First-principles data

compound	theory	result
Cmc21 Ag5SbS4(010) on F-43m AlSb(111)B	r²SCAN+rVV10 with HSE06 band edges	valence band offset of Ag5SbS4 with respect to AlSb -0.19 eV; conduction band offset of Ag5SbS4 with respect to AlSb -0.26 eV
tetragonal BaTe3(100)/cubic SrF2(110) stack	r²SCAN+rVV10	ideal work of separation 0.17 J m⁻²; shortest interatomic distance across the interface 3.35 Å; potential step due to the interface dipole 0.01 eV
single-layer MoTe2 in contact with Os(10-10)	r²SCAN+rVV10	work of separation without relaxation 1.687 J m⁻²; vertical distance between the monolayer and the surface 2.354 Å; contact work function 5.154 eV; vacuum level shift on adding the 2D layer -0.785 eV
ScP/4H-SiC(0001)	r2SCAN meta-GGA	interfacial energy 2.00 J m⁻²
β-Al1.25In0.25Ga0.5O3/β-AlGaO3 on β-Ga2O3(010)	a dielectric-dependent hybrid+SOC	conduction band offset of β-AlGaO3 with respect to β-Al1.25In0.25Ga0.5O3 0.315 eV; calculated band gap E_g of β-Al1.25In0.25Ga0.5O3 5.919 eV; calculated band gap E_g of β-AlGaO3 6.116 eV
cubic MgAu(110)/hexagonal VP(10-10) stack	r²SCAN+rVV10	ideal work of separation 1.63 J m⁻²; shortest interatomic distance across the interface 2.39 Å; contact potential difference Φ(MgAu) − Φ(VP) -0.65 eV
orthorhombic BaSi2O5(100)/cubic BaO(100) stack	r²SCAN+rVV10	ideal work of separation 0.55 J m⁻²; shortest interatomic distance across the interface 2.57 Å; potential step due to the interface dipole -0.18 eV
tetragonal Ca4P2O(101)/rhombohedral Ag3AsS3(11-20) junction	r²SCAN+rVV10 with HSE06 band edges	valence band offset of Ca4P2O with respect to Ag3AsS3 0.15 eV; conduction band offset of Ca4P2O with respect to Ag3AsS3 0.41 eV